InGaZnO₄ in the amorphous state, Ga atom (bonded to 4 O; 3.90 Å from the defect) at an O vacancy (charge 0; the missing O was bonded to 1 In and 2 Zn; nearest metals Zn at 1.9 Å, In at 1.9 Å, Zn at 2.3 Å, Ga at 2.8 Å and Ga at 3.0 Å) by DFT-r2SCAN (remark: not checked against measurements; a learned potential made the glass; with the core hole its sign may differ) => ΔEB(Ga 1s, initial state) with respect to the pristine-film Ga average 0.48 eV, defect-induced initial-state shift in the Ga 1s binding energy of the same atom 0.09 eV